Simulation summary

CH3CH2CH(ads) → CH3CH2C(ads) + H(ads) on the Pt(111) surface was studied in harmonic transition-state theory on RPBE//rev-vdW-DF2 (remark: the saddle has no imaginary mode on a rigid slab; the saddle is mainly another motion than the bond's breaking), where its log10 of the forward rate constant in s⁻¹ (200 °C) equals 10.1, its log10 of the forward rate constant in s⁻¹ (300 °C) equals 10.5, its log10 of the forward rate constant in s⁻¹ (400 °C) equals 10.8 and its log10 of the backward rate constant in s⁻¹ (300 °C, per site at unit coverages) equals 2.8.
Within r2SCAN-D4/SMD//B3LYP-D4, the aqueous cleavage of the Si-O bond of Si(OH)F2-OSiH3 (a cluster model of SiO2) by HF (3 further explicit waters, etchant at 1 mol/L, associative path) (remark: this method missed its lab check; the change with temperature is unreliable) is found to have a log10 of the Eyring rate per bond in s⁻¹ (80 °C, 1 mol/L of etchant) of 7.1.
the a fault with a vector of about [0.66 -0.34 0.19], which began as the Al-rich antiphase boundary on (1 1 1) with displacement vector 1/2[1 -1 1] in CsCl-type RhAl was studied in LAK + Landauer transport (remark: the same calculation in r2SCAN missed its lab check on pure metals' clean boundaries; it slid to another displacement vector as it relaxed; may not be converged), where its specific resistance equals 2.74 fΩ m², its mean electron reflection probability equals 52.7 % and its Landauer conductance per area equals 0.1926 ×10¹⁵ S/m².
Within RPBE on r2SCAN geometries, W-site Ru in amorphous W50Si20N30 (arithmetic mean over sites) (remark: not checked against measurements; a learned potential made the glass) is found to have a substitution energy (against bulk Ru and bulk W) of 0.28 eV.